First-principles data

DFT (PBE) run on Al1 In1 O3 in R-3 finished: V/N = 10.9 Å³ per atom
DFT (PBE) run on FeNiTi2O6 in R3, +2% biaxial strain in the (0001) plane finished: maximum local spin moment = 3.664 μB, strain energy Es = 8.356 meV atom⁻¹, average in-plane normal stress (+ tensile, − compressive) = 6.656 GPa